Simulation summary

orthorhombic VWN2 (#44) by BLYP (remark: doubtful: it includes the strain energy of another functional's geometry) → formation enthalpy -0.61 eV/atom